Calculated properties

## GaCoMn(110) surface [I4mm, no. 107], thickness t = 10.4 Å
DFT (r2SCAN) results
work function: 4.57 eV

## Pd2BaGeAs [I4/mmm, no. 139]
HISS results
density of states within about 0.4 eV of the Fermi level: 0.307 states/eV per atom

## Nb4Ta2As3P3 [Cm, no. 8], neutral tantalum vacancy defect (Vac_Ta) (next to 2 As and 4 P), 36 atoms per supercell, pure elements as reference
PET-OMat-S (machine-learned potential) results
formation energy: 2.94 eV

## stannite Cu2CdSnS4 [I-42m], Bi substituting for Cu, 1 in 8
DFT (r2SCAN) results
lattice constant a: 5.589 Å
lattice constant c: 11.31 Å
mean distance from the doped site to its 4 nearest neighbours: 2.694 Å
change in volume per atom: 4.034 %